Calculated properties

According to r2SCAN and r2SCAN+rVV10, ordered Mg0.5Zn0.5SnAs2 (I-4, no. 82) has a wavenumber of the highest-lying longitudinal polar phonon of 319 cm^-1.
According to DFT (r2SCAN), Sn2O(CN2) (Pccn) has a wavenumber of the highest-lying longitudinal polar phonon of 2170 cm^-1.
At the DFT (r2SCAN) level, F6 Hf1 Sn1 (Fm-3m, no. 225) (remark: has imaginary modes) shows a wavenumber of the highest-lying longitudinal polar phonon of 553 cm^-1.
According to DFT (r2SCAN), spinel zinc rhodium oxide has a wavenumber of the highest-lying longitudinal polar phonon of 626 cm^-1.
According to DFT (r2SCAN), lanthanum zirconate (Cmc21, no. 36) has a wavenumber of the highest-lying longitudinal polar phonon of 771 cm^-1.
According to r2SCAN and HSE06, Zn3MnS4 (P3m1) has a wavenumber of the highest-lying longitudinal polar phonon of 349 cm^-1.
At the DFT (r2SCAN) level, NaSbO3 (Fd-3m) shows a wavenumber of the highest-lying longitudinal polar phonon of 798 cm^-1.
According to PBEsol+U, Cu2Ru3O8 (C2/m) has a wavenumber of the highest-lying longitudinal polar phonon of 738 cm^-1.
At the r2SCAN and r2SCAN+rVV10 level, Ag1 Al1 Mg2 Te4 (I-42m, no. 121) shows a wavenumber of the highest-lying longitudinal polar phonon of 326 cm^-1.
According to r2SCAN+U and HSE06, Ca2MnO3 (P-3m1) has a wavenumber of the highest-lying longitudinal polar phonon of 583 cm^-1.
According to r2SCAN+U and HSE06, SrCrSi4O10 (P4/ncc) has a wavenumber of the highest-lying longitudinal polar phonon of 1286 cm^-1.
At the r2SCAN+U level, SrNiO3 (P63mc) shows a wavenumber of the highest-lying longitudinal polar phonon of 686 cm^-1.